Calculated properties

compound; space group; system; theory; energy cost of swapping two nearby atoms [eV]
Dy3Ni6Al2; Im-3m, cubic; pair of Al_Ni and Ni_Al antisite defects, charge: 0; r2SCAN meta-GGA; 1.12